Calculated properties

formula, system, theory, quadrupole coupling constant CQ(²⁷Al) [MHz], quadrupolar asymmetry parameter ηQ, Voronoi spin population of the atom [electrons], site-projected net spin of s character (PAW sphere) [electrons], p-projected spin magnetization within the atom's PAW sphere [electrons], d-projected spin magnetization within the atom's PAW sphere [electrons]
AlN, "Mo-on-Al substitution, charge +2, spin 1/2, about Cs symmetry, nucleus: Al with 4 N at 1.85 to 1.95 Å, 3.17 Å from the atom with the most spin, mean of 2 alike", HSE06, 8.40, 0.49, 0.006, 0.002, 0.003, 0.001